{"formula": "Ba2Bi2O5", "sg": "P21/c", "xc": "DFT-r2SCAN", "electron effective mass m* [m_e]": 0.59}
{"formula": "wurtzite gallium(III) phosphide", "xc": "DFT-r2SCAN", "remark": "doubtful", "electron effective mass m* [m_e]": 0.19, "measured": "GaP (zincblende, F-43m): electron mass = 0.35 m_e (X minimum)"}
{"formula": "triclinic PBr2", "sg": "#2", "xc": "rev-vdW-DF2", "electron effective mass m* [m_e]": 1.05}
{"formula": "CaMg5Se6", "sg": "C2/m", "case": "+1.6% biaxial strain in the (100) plane, other dimensions held", "xc": "DFT-PBEsol", "electron effective mass m* [m_e]": 0.34}
{"formula": "CsNa2Bi", "sg": "Fm-3m", "case": "on the lattice of CsNa2Sb", "xc": "DFT-HSE06", "electron effective mass m* [m_e]": 0.06}
{"formula": "trigonal PbAs2O6", "sg": "#162", "case": "at 7.5 gigapascals", "xc": "GLLB-SC", "electron effective mass m* [m_e]": 0.41}
{"formula": "tetragonal Pb2CuInO3S", "sg": "#129", "xc": "SG4", "electron effective mass m* [m_e]": 0.36}
{"formula": "MgVSe2", "sg": "C2/m", "xc": "DFT-r2SCAN", "electron effective mass m* [m_e]": 0.99}
{"formula": "CsSc5S8", "sg": "C2/m", "xc": "DFT-r2SCAN", "remark": "doubtful", "electron effective mass m* [m_e]": 0.93}
{"formula": "monoclinic C4OS5", "sg": "#7", "case": "at 2 gigapascals", "xc": "DFT (LDA)", "electron effective mass m* [m_e]": 1.31}
{"formula": "trigonal Cd3Mg3SSe5", "sg": "#156", "xc": "DFT-PBEsol", "electron effective mass m* [m_e]": 0.13}
{"formula": "rhombohedral C4Cl3CoO4Ge", "sg": "#146", "case": "at 1 gigapascals", "xc": "r2SCAN+D3(BJ)", "electron effective mass m* [m_e]": 2.15}